{"compound": "La3Co3Ni3As5P", "space_group": "P2, No. 3", "system": "pair in the far arrangement", "method": "r2SCAN+rVV10", "remark": "doubtful: the reference from which the result counts may be unsound", "pairwise interaction energy ΔE_int (positive = repulsive) [eV]": 0.158}
{"compound": "(001)-oriented K2MgH3F surface", "space_group": "Immm, No. 71", "system": "13.3 Å thick", "method": "r²SCAN", "ionization potential (IP) [eV]": 3.88}
{"compound": "ordered CsLaS0.5Se1.5", "space_group": "P3m1, No. 156", "system": "As incorporated on the Se sublattice (As_Se) (site 2 of 3), 16.7% As-doped", "method": "PBEsol+D3", "net spin magnetization integrated over the cell [Bohr magnetons]": 0.918, "maximum spin magnetic moment on a single atom [Bohr magnetons]": 0.708}
{"compound": "(11-20)-oriented NiAgCu2In2 surface", "space_group": "P3m1, No. 156", "system": "8.8 Å thick", "method": "HSE06", "E_vac − E_F [eV]": 4.37}
{"compound": "(010)-oriented ordered In0.6Al0.4P0.8As0.2 surface", "space_group": "Imm2, No. 44", "system": "4.1 Å thick", "method": "HISS", "calculated lowest direct band-gap energy E_dir [eV]": 2.595}
{"compound": "(110)-oriented Cu2HgGeS2Se2 surface", "space_group": "Fmm2, No. 42", "system": "8.4 Å thick", "method": "r²SCAN", "E_vac − E_F [eV]": 5.61}
{"compound": "Ti5NbC2N4", "space_group": "P3m1, No. 156", "system": "neutral C vacancy defect (Vac_C) (site 1 of 2), 48 atoms/cell", "method": "r²SCAN", "average displacement of first-nearest-neighbor atoms away from the defect site [angstrom]": 0.082}
{"compound": "LiInPb2O6", "space_group": "R3, No. 146", "system": "Sn incorporated on the In sublattice (Sn_In), site fraction 1/4", "method": "r²SCAN", "energy of substitution [eV]": -0.62}
{"compound": "KNaLaNbO5", "space_group": "P4/nmm, No. 129", "system": "Ta incorporated on the Nb sublattice (Ta_Nb), site fraction 1/4", "method": "HSE12s", "calculated width of the largest electronic gap close to E_F [eV]": 5.311, "calculated occupied-unoccupied gap [eV]": 5.311}
{"compound": "BaSi6", "space_group": "Cmcm", "system": "In substituting for Si (site 2 of 3), 1 in 36", "method": "r²SCAN", "density of states N(E) averaged over approximately E_F ± 0.4 eV [states/eV per atom]": 0.302}
{"compound": "In2Se5", "space_group": "I4/m", "method": "PET-MAD-S 1.6 (machine-learned potential)", "remark": "without LO-TO splitting", "highest-frequency Γ mode without LO–TO splitting [1/cm]": 238}
{"compound": "HgZn4Se2Te3", "space_group": "R3m", "system": "(11-20) surface, 6.3 Å film", "method": "r²SCAN", "conduction band minimum below the vacuum level [eV]": 3.67}
{"compound": "Hf2Fe2Zn", "space_group": "P4/mbm", "system": "neutral Zn vacancy, 30-atom cell, from the pure elements", "method": "HSE06", "remark": "doubtful: it includes the strain energy of another functional's geometry", "defect formation energy [eV]": 2.25}
{"compound": "Al", "system": "(10-11) surface slab, with a thickness of about 11 Å", "method": "optB86b-vdW", "E_vac − E_F [eV]": 4.23}
{"compound": "Sr2TeBr2", "space_group": "R-3m, No. 166", "system": "neutral Te-on-Br antisite defect (Te_Br), 35 atoms/cell", "method": "ωB97X", "calculated occupied-unoccupied gap [eV]": 5.415, "net spin magnetization integrated over the cell [Bohr magnetons]": 1, "maximum spin magnetic moment on a single atom [Bohr magnetons]": 0.559}
{"compound": "TiTaC2", "space_group": "P4mm, No. 99", "system": "Nb incorporated on the Ta sublattice (Nb_Ta) (site 1 of 3), site fraction 1/12", "method": "r²SCAN", "density of states N(E) averaged over approximately E_F ± 0.4 eV [states/eV per atom]": 0.272}